Calculations on tetragonal MnAu4Al2 (I4/mmm) with r2SCAN yield a magnitude of the Au quadrupole coupling constant of 136 MHz and a highest pure quadrupole resonance frequency of gold of 68.7 MHz.
With r2SCAN, we obtain for triclinic Sm3Os2O10 (P-1) an electric field gradient Vzz at Os of -17.4 ×10²¹ V/m², an electric field gradient asymmetry η at the osmium nucleus of 0.80, a magnitude of the Os quadrupole coupling constant of 361 MHz and a highest pure quadrupole resonance frequency of osmium of 199 MHz.
Calculations on tetragonal Ba5In2Bi (I4/mcm) with r2SCAN yield a magnitude of the Bi quadrupole coupling constant of 76.9 MHz and a highest pure quadrupole resonance frequency of bismuth of 12.8 MHz.
With r2SCAN, we obtain for tetragonal Ir2ZnGa2 (P4/mbm) a daylight transmission at 10 nm thickness of 30 %.
With r²SCAN+rVV10, we obtain for CuInTe2 (Pmn21) a Cu a-axis RMS displacement at 298 K of 0.132 Å, a root mean square displacement (RMSD) of Cu along the crystallographic b axis at 298 K of 0.145 Å, a u_rms,∥c(Cu, 298 K) of 0.141 Å, an In a-axis RMS displacement at 298 K of 0.136 Å, a root mean square displacement (RMSD) of In along the crystallographic b axis at 298 K of 0.124 Å and a u_rms,∥c(In, 298 K) of 0.133 Å.
Calculations on molybdenum on the vanadium site in Ba5V3O12F apatite (in the growth environment that most promotes this defect) with r²SCAN with HSE06 band edges yield a formation energy at the VBM for charge state +1 of -3.80 eV, a formation energy at the VBM for charge state 0 of 0.55 eV and a formation energy at the VBM for charge state -1 of 5.83 eV.
With r2SCAN, we obtain for rhombohedral Ba4Zn2Ga (R-3m) an electric field gradient Vzz at Zn of 0.36 ×10²¹ V/m², a magnitude of the Zn quadrupole coupling constant of 1.06 MHz, a highest pure quadrupole resonance frequency of zinc of 0.317 MHz, an electric field gradient Vzz at Ga of -0.21 ×10²¹ V/m², a magnitude of the Ga quadrupole coupling constant of 0.861 MHz and a highest pure quadrupole resonance frequency of gallium of 0.431 MHz.
With r2SCAN, we obtain for a neutral gallium vacancy in tetragonal Fe6GaSi (P4/mmm) (under gallium-rich conditions) (remark: ends as Fe on Ga's site, 4.5 Å from a vacancy of Fe) a total magnetic moment change ΔM of 1.3 Bohr magnetons.
Calculations on 197Au Mössbauer spectroscopy of tetragonal Ca2Ag3AuGa4 (P-4m2) with r2SCAN yield a QS(Au) of 0.21 mm/s, an electric field gradient Vzz at Au of 1.95 ×10²¹ V/m² and an electric field gradient asymmetry η at the gold nucleus of 0.00.
With r2SCAN, we obtain for tetragonal IrCuGe4 (I4/mcm) an electric field gradient asymmetry η at the germanium nucleus of 0.21.
With r2SCAN, we obtain for Ba3AuIn3Ge2 (P-62m) a magnitude of the Au quadrupole coupling constant of 67.3 MHz and a highest pure quadrupole resonance frequency of gold of 33.6 MHz.
Calculations on monoclinic CsHg(CO3)2 (C2/c) with r2SCAN yield a cesium 5p band centre (filled states only, valence band top at zero) of -5.78 eV, a mercury 5d band centre (filled states only, valence band top at zero) of -5.55 eV and a carbon 2p band centre (filled states only, valence band top at zero) of -5.88 eV.
Calculations on positive charge carriers (holes) in double perovskite Ca2InSbO6 with HSE06+SOC (remark: The holes are so heavy that they may hop rather than move in bands, which the calculation assumes) yield an absolute Seebeck coefficient S(T = 900 K) at doping level N = 1e+18 cm⁻³ of 873 μV K⁻¹, an absolute Seebeck coefficient S(T = 900 K) at doping level N = 1e+19 cm⁻³ of 675 μV K⁻¹, an absolute Seebeck coefficient S(T = 900 K) at doping level N = 1e+20 cm⁻³ of 476 μV K⁻¹ and an absolute Seebeck coefficient S(T = 900 K) at doping level N = 1e+21 cm⁻³ of 279 μV K⁻¹.
With r2SCAN, we obtain for trigonal Ba3P6O6N8 (P-3) a polaron mass for electrons of 2.7 m0.
Calculations on the 197Au Mössbauer spectrum of PdAuAl (Cmcm) with r2SCAN yield a QS(Au) of -0.54 mm/s, an electric field gradient Vzz at Au of -5.08 ×10²¹ V/m² and an electric field gradient asymmetry η at the gold nucleus of 0.22.
Calculations on CaCoP4O12 (C2/c) (at 300 K) with r²SCAN+U yield a median heat-carrier MFP of 16 nm and a median relaxation time of heat-carrying phonons of 6.0 ps.